Calculated properties

formula  space group  method  remark  result
AgKCsSbCl6  #216  PW91  doubtful: it includes the strain energy of another functional's geometry  energy relative to the composition-weighted average of Cs2AgSbCl6 and K2AgSbCl6 in their Fm-3m forms 0.771 meV/atom
LiNa3C2O6  #8  DFT (PBE)  doubtful  harmonic mean of the directional hole effective masses 2.973 m_e